{"formula": "PdNi4", "case": "(110) film, about 8 Å thick ({210} on the underlying cubic axes)", "xc": "DFT-LDA", "density of states N(E) averaged over approximately E_F ± 0.2 eV [states/eV per atom]": 1.816, "spin polarisation in the vicinity of the Fermi level [%]": -78.86, "maximum local spin moment [Bohr magnetons]": 0.774}
{"formula": "YPtPdIn", "sg": "F-43m, No. 216", "xc": "DFT-LDA", "density of states N(E) averaged over approximately E_F ± 0.2 eV [states/eV per atom]": 0.481, "mean magnitude of the group velocity on the Fermi surface [10⁵ m/s]": 7.055}
{"formula": "Ta2NbWC3", "sg": "R3m", "xc": "HISS", "density of states N(E) averaged over approximately E_F ± 0.2 eV [states/eV per atom]": 0.294}
{"formula": "Nb2AgF12", "sg": "P-1, No. 2", "case": "nanosheet, 2-layer-thick film", "xc": "r2SCAN+D3(BJ)", "density of states N(E) averaged over approximately E_F ± 0.2 eV [states/eV per atom]": 0.376}
{"formula": "Ti3CrRu4", "sg": "P4/mmm, No. 123", "xc": "r2SCAN meta-GGA", "density of states N(E) averaged over approximately E_F ± 0.2 eV [states/eV per atom]": 0.499, "spin polarisation in the vicinity of the Fermi level [%]": 61.86, "maximum local spin moment [Bohr magnetons]": 2.581}
{"formula": "iron monoboride", "sg": "Pnma, No. 62", "case": "(001) surface, t_film = 7.9 Å", "xc": "GGA-PBEsol", "density of states N(E) averaged over approximately E_F ± 0.2 eV [states/eV per atom]": 0.688, "spin polarisation in the vicinity of the Fermi level [%]": -47.56, "maximum local spin moment [Bohr magnetons]": 1.788}
{"formula": "Ti6CSb2", "sg": "Fm-3m", "case": "(101) surface, 14.3 Å film", "xc": "HISS", "density of states N(E) averaged over approximately E_F ± 0.2 eV [states/eV per atom]": 0.482}
{"formula": "Ir2ZnAl", "sg": "Fm-3m, No. 225", "case": "(110) surface, t_film = 8.5 Å", "xc": "optB88-vdW", "density of states N(E) averaged over approximately E_F ± 0.2 eV [states/eV per atom]": 0.534}
{"formula": "ZrTa5C6", "sg": "Cmmm, No. 65", "case": "(010) surface, t_film = 13.4 Å", "xc": "mTASK", "density of states N(E) averaged over approximately E_F ± 0.2 eV [states/eV per atom]": 0.255}
{"formula": "TiV3", "sg": "Cmcm, No. 63", "case": "(001) surface, t_film = 10.5 Å", "xc": "r2SCAN meta-GGA", "density of states N(E) averaged over approximately E_F ± 0.2 eV [states/eV per atom]": 1.478}
{"formula": "VNiGe", "sg": "P2_1/m, No. 11", "case": "(010) surface, t_film = 12.1 Å", "xc": "r2SCAN meta-GGA", "density of states N(E) averaged over approximately E_F ± 0.2 eV [states/eV per atom]": 0.744}
{"formula": "Au2Pd3Sn2", "sg": "C2/m, No. 12", "case": "(001) surface, t_film = 13.1 Å", "xc": "r2SCAN meta-GGA", "density of states N(E) averaged over approximately E_F ± 0.2 eV [states/eV per atom]": 0.367}